{"formula": "Sn-doped monoclinic HfO2 (P21/c) with 12.5% of cation sites substituted", "case": "stress-free, one quasi-random Hf28Sn4O64 cell", "xc": "r²SCAN+rVV10", "remark": "not checked against measurements", "energy above the polar orthorhombic phase (Pca2_1) [meV per formula unit]": -34.3}
{"formula": "O-deficient, Yb-doped monoclinic HfO2 (P21/c), 18.8% of cation sites holding Yb and 4.69% of O sites empty for charge neutrality", "case": "stress-free, one quasi-random Hf26Yb6O61 cell", "xc": "HSE06 on r²SCAN+rVV10 geometries", "remark": "not checked against measurements; the polar phase is strongly distorted; a more distorted form of the stress-free polar phase is lower", "energy above the polar orthorhombic phase (Pca2_1) [meV per formula unit]": -36.3}
{"formula": "tetragonal P42/nmc phase of ZrO2 in which strontium replaces 6.25% of the cations, filling consecutive cation planes normal to the polar phase's b axis one at a time, and 3.12% of the oxygen atoms are removed for charge balance", "case": "stress-free, Zr30Sr2O62 cell", "xc": "GGA-PBEsol", "remark": "the same calculation in r2SCAN+rVV10 missed its lab check", "energy above the polar orthorhombic phase (Pca2_1) [meV per formula unit]": -20.9}
{"formula": "tetragonal (P42/nmc) ZrO2 co-doped with 6.25 at.% Gd and 6.25 at.% Ta (cation basis)", "case": "stress-free, one quasi-random Zr28Gd2Ta2O64 cell", "xc": "r²SCAN", "remark": "the same calculation in r2SCAN+rVV10 missed its lab check", "energy above the polar orthorhombic phase (Pca2_1) [meV per formula unit]": 16.4}